Computed values

[DFT (r2SCAN)] GaInO4Zn (space group P2/m, #10), H–vacancy defect pair (H_i–V_In), Ga and Zn ordered in rows, charge -2, Cs symmetry, local vibrational mode: the highest of 3, mainly a stretch of O-H: 1D anharmonic fundamental frequency along this mode = 3423 cm-1, ν_anh(0→2) = 6672 cm-1, anharmonic fundamental frequency with H replaced by D = 2525 cm-1, ν(H)/ν(D) (anharmonic) = 1.356, relative anharmonic correction to the harmonic frequency = -4.7 %
[HISS] alpha-quartz O2Si, Pt-on-Si substitution (Pt_Si), M_tot = 2 μ_B at q = 0, M_tot = 1 μ_B at q = -1 (remark: such values missed their lab check): photon energy of vertical emission on electron capture at charge 0, if radiative = 4.10 eV, Franck-Condon photoionization energy for electron release from charge -1 = 6.26 eV, E_em for hole capture at q = -1 (vertical, if radiative) = 2.72 eV, Franck-Condon photoionization energy for hole release from charge 0 = 4.88 eV
[harmonic transition-state theory on rev-vdW-DF2] reaction Ru(chd)(CO)3* → Ru(chd)(CO)2* + CO* on Ru(0001), chd: 1,3-cyclohexadiene (remark: this method missed its lab check on barriers): 200 °C forward rate constant, log10(k/s⁻¹) = 11.0, 300 °C forward rate constant, log10(k/s⁻¹) = 11.4, 400 °C forward rate constant, log10(k/s⁻¹) = 11.7, log10 of the reverse rate coefficient in s⁻¹ per surface site at 300 °C, for unit coverages of the reacting species = 5.3, log10 of the reactive sticking probability at 300 °C = 0.0